PBEsol gives an atomically thin sheet of MnCdCl4 (uniaxially strained in-plane by -1%, normal to a shortest lattice vector) (remark: doubtful) a direction-averaged hole mass mh (harmonic mean) of 1.513 m0. LDA (VWN) predicts that SnGe3Se4 (space group Pm) has an electron effective mass m* of 0.22 m0. PBE gives Bi3AgNa2S6 (space group C2/m) (ε_biax = +1% in the (001) plane, all other strains zero) an average nearest-neighbor distance of 2.845 Å, a smallest first-neighbour distance of sodium of 2.932 Å and a largest Na–ligand distance in the first coordination shell of 2.988 Å. PBE+U predicts that nickel oxide (space group Fm-3m) (remark: not the ground state) has a net spin moment of 1.00 μ_B/atom.